Calculated properties

Q: What does r²SCAN+rVV10 give for SiMe3(NHSiMe3) adsorbed on fluorinated monoclinic HfO2(001), with 7.6 bridging F per nm² (coverage 0.95 per nm², intact) (remark: one of several forms of this termination; the surface is metastable, as it has a lower form)?
A: The surface distortion energy is 0.19 eV, the E_def(adsorbate) is 0.16 eV, the interaction energy between the deformed adsorbate and the deformed surface is -1.42 eV and the non-local van der Waals contribution to the adsorption energy is -0.61 eV.

Q: What does HSE06 on r²SCAN geometries give for an O atom (bonded to 1 Ga and 2 Zn; 3.28 Å from the defect) at interstitial H (charge +1; as a hydroxyl; nearest metals Zn at 2.4 Å, In at 2.4 Å, Zn at 2.5 Å, Zn at 2.7 Å and Zn at 2.7 Å) in amorphous In-Ga-Zn oxide (In:Ga:Zn = 1:3:2) (remark: such values missed their lab check; a learned potential made the glass)?
A: The ¹⁷O C_Q is 4.29 MHz.

Q: What does ωB97M-V/SMD//B3LYP-D4 give for the third intermediate in the aqueous cleavage of the Si-N bond of Si(NH2)3-NHSiH3 (a cluster model of silicon nitride) by water (3 further explicit waters, in pure water, associative path; at this point: adduct)?
A: The Si-N WBO (bond to leaving group) is 0.37, the charge of the central Si in Knizia's intrinsic atomic orbital scheme is 1.71 e, the leaving N atom charge (IAO) is -0.94 e and the Si-O Wiberg bond order (new bond) is 0.86.

Task: estimate the harmonic transition-state theory on r²SCAN+rVV10//rev-vdW-DF2 result for the reaction CO* → C* + O* on Mo/N-terminated β-Mo2N(001) (remark: the same calculation in rev-vdW-DF2 missed its lab check on barriers).
Answer: log10 of the rate constant of the forward reaction in s⁻¹ at 200 °C 1.2, log10 of the rate constant of the forward reaction in s⁻¹ at 300 °C 3.2, log10 of the rate constant of the forward reaction in s⁻¹ at 400 °C 4.6, 300 °C reverse rate constant per site at unit coverages, log10(k/s⁻¹) -6.1 and reactive sticking coefficient at 300 °C (log10) 0.0

Task: estimate the r²SCAN+rVV10 result for the reaction SiH4(g) + H* → SiH3* + H2(g) (exchange with a surface group; the molecule's Si atom gives one of its own H atoms to the leaving group, and takes the surface's) at a surface Si atom on H-terminated Si0.5Ge0.5(001)-(2×1), pseudomorphically strained to Si (−2.0%) (2.36 nm² cell) (remark: not checked against measurements; one random arrangement of the alloy).
Answer: adsorption energy before reaction (negative if bound) -0.20 eV, ΔE_rxn from the separated reactants to the separated products -0.17 eV, ΔE_rxn from the separated reactants to the adsorbed products, prior to desorption -0.21 eV and ΔE_des of the gaseous product 0.03 eV

Task: estimate the harmonic transition-state theory on RPBE//rev-vdW-DF2 result for the reaction SiH2F2* → SiHF2* + H* on Mo(321) (remark: it probably has a faster way to split).
Answer: log10 of the rate constant of the forward reaction in s⁻¹ at 200 °C 12.8, log10 of the rate constant of the forward reaction in s⁻¹ at 300 °C 12.8, log10 of the rate constant of the forward reaction in s⁻¹ at 400 °C 12.8, 300 °C reverse rate constant per site at unit coverages, log10(k/s⁻¹) 6.3 and reactive sticking coefficient at 300 °C (log10) 0.0

Q: What does r²SCAN with HSE06 band edges give for silicon incorporated on the oxygen sublattice in alpha-alumina (space group R-3c) (remark: an unsure finite-size correction; the host's gap may be too narrow)?
A: The transition level ε(4+/6+) measured from the VBM is 1.61 eV, the transition level ε(4+/6+) measured down from the CBM is 6.50 eV, the transition level ε(3+/4+) measured from the VBM is 4.37 eV, the transition level ε(3+/4+) measured down from the CBM is 3.74 eV, the transition level ε(+/3+) measured from the VBM is 4.82 eV and the transition level ε(+/3+) measured down from the CBM is 3.29 eV.

Task: estimate the r²SCAN+rVV10 result for the reaction Ru(chd)(CO)3 → Ru(chd)(CO)2* + CO* (Ru(chd)(CO)3 = tricarbonyl(1,3-cyclohexadiene)ruthenium) at a full inhibitor layer of butanethiol (bound by BuSH → C4H9S* + ½ H2; 5.7 per nm²), less one molecule per cell, on Ru(0001) (clean surface) (1.57 nm² cell) (remark: not checked against measurements; other bonds change too; the inhibitors move aside, over an unknown barrier).
Answer: ΔE, separated reactants → adsorbed products -1.44 eV

Task: estimate the scalar-relativistic r²SCAN result for a neutral Be atom interacting with a neutral Ti atom in vacuum (lowest electronic state found, spin-unrestricted).
Answer: N↑ − N↓ at 0.7 Å separation 0.00, N↑ − N↓ at 0.8 Å separation 0.00, N↑ − N↓ at 0.9 Å separation 0.00, N↑ − N↓ at 1 Å separation 0.00, N↑ − N↓ at 1.1 Å separation 0.00 and N↑ − N↓ at 1.2 Å separation 0.00

Q: What does r²SCAN-D4//ωB97X-D3(BJ) give for the gas-phase dissociative electron attachment e⁻ + Sn(CH2tBu)Cl3 → Sn(CH2tBu)Cl2⁻ + Cl (remark: not checked against measurements)?
A: The thermochemical threshold at 0 K is 0.72 eV.

Task: estimate the r²SCAN on r²SCAN+rVV10 geometries result for 2H-MoSe2 (P63/mmc) doped on the Mo site to Re/(Re + Mo) = 12.5% (2.0×10²¹ cm⁻³) (bulk layered crystal, periodic array of neutral dopants, at the undoped r2SCAN+rVV10 lattice, no spin-orbit coupling) (remark: not checked against measurements).
Answer: E(lowest split CBM level, doped) − E_CBM(undoped) -0.280 eV, unfolding weight of the lowest-energy CBM sublevel 14 %, doping-induced shift of the second-lowest level of the split conduction band edge -0.134 eV, unfolded spectral weight of the second-lowest component of the split conduction band minimum 60 %, shift ΔE of the third-lowest CBM-derived level upon doping -0.055 eV and spectral weight of the third-lowest level into which the conduction band edge splits 14 %

Task: estimate the transition-state theory on r²SCAN+rVV10 result for the reaction O-H* + MoCl5 → O-MoCl4* + HCl on amorphous TiO2 surface with an OH density of 4.1 nm⁻² (1.46 nm² cell, gas at 10 Pa) (remark: this method missed its lab check on sticking probabilities; includes a surface proton's move; one patch of a glass that a learned potential made; with estimated vibrations).
Answer: Arrhenius activation energy of the surface reaction starting from the adsorbed state at 250 °C 0.54 eV, log10 A (s⁻¹), reaction from the adsorbed state, 250 °C 12.7 and common logarithm of the forward reaction rate coefficient (per second, from the adsorbed state) at 250 °C 7.5

Task: estimate the r²SCAN+rVV10 result for the reaction O-H* + ZrCl4 → O-ZrCl3* + HCl (first ligand exchange) on hydroxylated beta-Ga2O3 (010) surface with 5.8 terminal and 5.8 bridging OH groups per square nanometre (1.37 nm² cell) (remark: other bonds change too).
Answer: transition-state interatomic distance of the H–Cl bond made in the reaction 1.36 Å, transition-state interatomic distance of the Zr–O bond made in the reaction 1.98 Å, R(O-H) in the transition-state geometry, bond broken 1.51 Å, R(Zr-Cl) in the transition-state geometry, bond broken 3.12 Å and lower bound on the TS imaginary frequency 85 cm-1

Q: What does LAK ΔSCF on r²SCAN geometries give for an O atom (of a hydroxyl; neighbours Ga at 1.90 Å (which has 3 O), Zn at 1.96 Å (4 O); H at 1.008 Å; 1.01 Å from the defect) at interstitial H (charge -1; as a hydroxyl; nearest metals Ga at 2.2 Å, Ga at 2.4 Å, Zn at 2.4 Å, Zn at 2.6 Å and Zn at 2.7 Å) in amorphous Ga-Zn-O with Ga:Zn = 1:1 (remark: a learned potential made the glass; metals trap two of the electrons, and in HSE06 such forms are almost never as stable as charge +1; includes a lasting rearrangement of the glass; without the cell's charged background, about 0.2 eV higher per unit of positive charge)?
A: The O 1s binding energy relative to the average for oxygen in the defect-free film is 0.48 eV.

Q: What does B3LYP-D4/C-PCM give for the third transition state in the aqueous cleavage of the Ge-Ge bond of Ge(GeH3)(OH)2-GeH3 (a cluster model of germanium) by HF with acetic acid (3 further explicit waters, etchant at 1 mol/L, its parts already together, associative path; at this point: 2 H transfers)?
A: The Ge–Ge_LG distance (LG: leaving group) is 6.104 Å and the magnitude of the imaginary vibrational frequency is 275 cm-1.

Q: What does LDA on r²SCAN+rVV10 geometries give for a free-standing (001) slab of monoclinic (P21/c) HfO2 with 6 cation layers (2×1 cell, bare, doped with 2 Gd for Hf and 1 O vacancy per 53 Å² cell, dopants in the outermost cation layer) (remark: not checked against measurements; includes a lasting rearrangement of the host)?
A: The dopant formation energy with bixbyite Gd2O3 as source and monoclinic HfO2 as sink is -0.496 eV per Gd and the doping-induced change in the vacuum level difference (dopant-side surface minus opposite surface) is -1.17 eV.

Task: estimate the RPBE result for the Σ19 (331)[1-10] symmetric tilt grain boundary in fcc Ag (remark: the same calculation in r2SCAN missed its lab check).
Answer: γGB 0.389 J/m^2

Task: estimate the HSE06 result for polar orthorhombic (Pca21) ZrO2 with Zn on 3.12% of the cation sites and compensating vacancies on 1.56% of the O sites (stress-free, one quasi-random Zr31ZnO63 cell) (remark: not checked against measurements).
Answer: bulk modulus K (VRH) 199 GPa and VRH shear modulus 101 GPa

Task: estimate the HSE06 on r²SCAN geometries result for an O atom (neighbours Zn at 2.05 Å (which has 4 O), In at 2.18 Å (6 O), In at 2.21 Å (5 O), In at 2.29 Å (5 O); 2.87 Å from the defect) at an O vacancy holding one H (charge +1; as H on metal; the missing O was bonded to 1 In, 1 Ga and 2 Zn; nearest metals Zn at 1.9 Å, Ga at 1.9 Å, In at 2.2 Å, Zn at 2.4 Å and In at 3.4 Å) in amorphous mixed oxide of indium, gallium and zinc in the atomic proportions 1:1:2 (remark: such values missed their lab check; a learned potential made the glass).
Answer: ¹⁷O C_Q -2.66 MHz and quadrupolar asymmetry 0.84

Task: estimate the r²SCAN+rVV10 result for InCl3 on unpassivated, bare Co(0001) (coverage 1.19 per nm², intact) (remark: this method missed its lab check; counts from the monomer, though the vapour can be largely dimers; at best metastable, as a reacted form is lower in r2SCAN+rVV10).
Answer: electronic adsorption energy ΔE_ads, exothermic negative -2.49 eV

Task: estimate the HSE06 result for the fluorine interstitial in magnesium aluminate spinel (space group Fd-3m) (with the pure elements as reservoirs) (remark: a lower state may be missing; the guest may have taken a host atom's site; not checked against measurements).
Answer: ΔEf(q = +1) with the Fermi energy at the VBM -1.49 eV

Q: What does r²SCAN (VASP) give for substitutional Zr on the Ga site at the (111) intrinsic stacking fault in gallium arsenide (GaAs) (space group F-43m) (charge +1, relative to its site in the bulk on the polar fault's lower-energy side) (remark: not checked against measurements; uncertain by about 0.005 eV from the potential step across the fault)?
A: The site energy at 0.4 Å from the fault center toward the cation face (hexagonal stacking) is -0.171 eV, the E_site (hexagonal stacking, 2.9 Å from the fault midplane toward the anion face) is -0.098 eV, the segregation energy in a cubic-stacked layer 3.7 Å from the fault centre towards the cation face is -0.088 eV and the segregation energy in a cubic-stacked layer 10.2 Å from the fault centre towards the cation face is 0.000 eV.

Task: estimate the HSE06 on r²SCAN geometries result for an O atom (bonded to 2 In and 2 Zn at 1.95 to 2.23 Å) in amorphous In-Zn oxide (In:Zn = 1:1) (defect-free, quenched sample 3) (remark: such values missed their lab check; a learned potential made the glass).
Answer: ¹⁷O C_Q -2.45 MHz

Task: estimate the HSE06 + Boltzmann transport with a constant mean free path result for Rh3LaSi2 (space group Imma) (r2SCAN structure, axes c < a < b) (remark: the same calculation in r2SCAN missed its lab check; so anisotropic that a polycrystal's value can lie far from the mean).
Answer: normal Hall coefficient at 295 K (low field along a, negative for n-type conduction) 8.36 ×10⁻¹⁰ m³/C, weak-field ordinary Hall coefficient at 295 K with the magnetic field along the b axis 29.3 ×10⁻¹⁰ m³/C, ordinary weak-field Hall coefficient at 295 K with the field along the c axis (negative for electron-like carriers) 29.5 ×10⁻¹⁰ m³/C and 295 K ordinary Hall coeff. (low field, avg. over directions, − for electrons, + for holes) 22.4 ×10⁻¹⁰ m³/C